Calculated properties

With r²SCAN+rVV10//rev-vdW-DF2, we obtain for AlBr on the Al/Sc-terminated (111) surface of Al₃Sc (remark: the same calculation in rev-vdW-DF2 missed its lab check on binding energies) a harmonic free energy of adsorption at 10 Pa (200 °C) of -1.35 eV, a harmonic free energy of adsorption at 10 Pa (300 °C) of -1.11 eV and a harmonic free energy of adsorption at 10 Pa (400 °C) of -0.87 eV. With optB88-vdW//rev-vdW-DF2, we obtain for Zn(C2H5)(hfac) adsorbed on Ir(111) (hfac: hexafluoroacetylacetonate) (remark: the same calculation in rev-vdW-DF2 missed its lab check on binding energies; some starts fell apart, so it may be short-lived) a harmonic free energy of adsorption at 10 Pa (200 °C) of -1.00 eV, a harmonic free energy of adsorption at 10 Pa (300 °C) of -0.66 eV and a harmonic free energy of adsorption at 10 Pa (400 °C) of -0.32 eV.